First-principles data

1. Ce<sub>2</sub>HfO<sub>6</sub> (P-3m1), -2% axial strain in the [0001] direction: PBEsol calculated lowest direct bandgap 1.778 eV